Computed values

[BLYP] hexagonal Ni2SeS [P-6m2] (remark: doubtful: it includes the strain energy of another functional's geometry): formation enthalpy = -0.14 eV per atom
[LDA] monoclinic SnTaSe4 [P2/m] (remark: doubtful: it includes the strain energy of another functional's geometry): formation enthalpy = -0.53 eV per atom
[LDA] rhombohedral GeSb2Se4 [R3m], nanosheet, 1 layer thick (remark: doubtful: it includes the strain energy of another functional's geometry): formation enthalpy = -0.17 eV per atom
[PBE+rVV10L] orthorhombic NiPdSi2 [Pmn2_1] (remark: doubtful: it includes the strain energy of another functional's geometry): formation enthalpy = -0.49 eV per atom